Calculated properties

formula, symmetry, case, method, remark, result
trigonal LiSbTe₂, "P3̄m1, #164", "(101̄0) facet, 11.1 Å film", HSE06, -, theoretical band gap 1.20 eV
cubic Ti₄Pt₄Sn₃Pb, "P4̄3m, #215", -, PBEsol, -, bulk modulus 148 GPa
monoclinic WMoVS₆, "Cm, #8", -, PET-OMat-S (machine-learned potential), doubtful: it includes the strain energy of another functional's geometry, formation energy -0.86 eV per atom
monoclinic GeSi₉, "Cm, #8", "V_Si⁰ (site 9 of 9), 30-atom cell, Si-rich", MACE-MPA-0 (machine-learned potential), -, formation energy 2.11 eV
tetragonal MgMnN₂, "I4̄2d, #122", "(110) facet, 8.0 Å film", RPBE, doubtful: it includes the strain energy of another functional's geometry, surface energy 1.21 J/m²
monoclinic Pd₃PtGe₂Si₂, "Pm, #6", -, MACE-MPA-0 (machine-learned potential), -, bulk modulus 132 GPa
trigonal InAl₂P₃, "P3m1, #156", "Zn_Al (site 1 of 2), 1 in 8", PBE, doubtful: it includes the strain energy of another functional's geometry, substitution energy 1.34 eV
NbSe₂, -, "V_Se⁰ in a sheet, under +2.4% of biaxial strain in its plane, 36-atom cell", optB88-vdW, -, work function 5.58 eV
1T-HfS₂, "P3̄m1, #164", "free-standing 2D crystal, 1 layer", HSE06@PBE, -, theoretical smallest direct gap 3.172 eV
orthorhombic CoPdAs, "Pnma, #62", "(001) facet, 10.4 Å film", PBE, -, surface energy 1.29 J/m²
tetragonal YNi₂B₂C, "I4/mmm, #139", -, PBE, -, density of states within about 0.4 eV of the Fermi level 0.389 states/eV per atom
trigonal CoNi₂Si₆, "P3̄m1, #164", "(101̄0) facet, 13.2 Å film", LDA, -, work function 4.90 eV